DFT results

Compound  Symmetry  Case  Method  Remark  Result  expt.
half-Heusler ErPdBi  -  -  WC  -  theoretical energy band gap 0.0 eV  -
monoclinic PdTaNbTe6  Cm  -  PBEsol+DMFT  -  long-time d-shell moment in the paramagnet (maximum over sites) 0.108 μB; instantaneous d-shell moment (maximum over sites) 1.737 μB; mass enhancement factor 1.036  -
hexagonal Nb3GeO6  P6322  +0.8% biaxial strain parallel to (0001)  SevenNet-l3i5 (machine-learned potential)  -  E_strained − E_unstrained 1.514 meV atom⁻¹; mean in-plane stress (negative in compression) 2.225 GPa  -
triclinic C4H5IN2O  P-1  8 GPa  GLLB-SC  -  effective mass of electrons 2.07 m0  -
hexagonal CeZnCd  P63/mmc  -  SevenNet-l3i5 (machine-learned potential)  -  formation energy from the elements -0.3 eV atom⁻¹  -
tetragonal vanadyl phosphate (VPO5)  P4/nmm  initialized in the P4/n phase  BEEF-vdW  -  formation energy from the elements -2.3 eV atom⁻¹  VPO5 (phase not stated): formation enthalpy = -1658.5 kJ/mol (298 K)
Sc2GaAlN4  I-4  -  r2SCAN  -  V/N 13 A^3/atom  -
tetragonal mercury indium sulfide (HgIn2S4)  I-4  -  PBEsol  -  mh* (harmonic average over directions) 0.325 m0; arithmetic mean of the Voigt and Reuss shear moduli 15.78 GPa; isotropic Young's modulus in the Voigt–Reuss–Hill (VRH) scheme 40.29 GPa; elastic stiffness coefficient c11 40.41 GPa; elastic stiffness coefficient c12 23.52 GPa  -
orthorhombic Ga6AsP5  C222  +1.6% strain along [010], no Poisson relaxation  HSE06  -  theoretical energy band gap 2.2 eV  -
orthorhombic ordered HgSe0.5Te0.5  Pmmn  -  HSE06  doubtful: it includes the strain energy of another functional's geometry  formation energy from the elements -0.1 eV atom⁻¹  -
rhombohedral cesium niobate (CsNbO3)  R3m  -  PBEsol  -  static εr 13  -
orthorhombic LaNiSnSi  Cmcm  -  TASK  -  DOS within ~0.2 eV of EF 0.355 states/eV per atom  -
rhombohedral V3Mo2  R-3m  -  PET-OMat-S (machine-learned potential)  -  V/N 14 A^3/atom  -
tetragonal BaIrRhP2  I-4m2  -  PBEsol  -  incompressibility 106 GPa  -
Sc5MnBi3  P63/mcm  -  PBE  -  highest spin magnetic moment among all atomic sites 1.740 μB  -
orthorhombic C3H3IO2  Cmce  1 GPa  r2SCAN+D3(BJ)  -  effective mass of electrons 1.82 m0  -